Computed values

formula & symmetry & system & functional & result \\
\hline
YPt2Cu & I4/mmm & (100) surface, 8.2 Å film & HSE06 & near-Fermi-level density of states (DOS, window half-width ≈ 0.2 eV) 0.258 states/eV per atom \\
SrAuAg & P-6m2, No. 187 & - & rMS-RPBEl & near-Fermi-level density of states (DOS, window half-width ≈ 0.2 eV) 0.323 states/eV per atom; average Fermi velocity 8.188 10⁵ m/s \\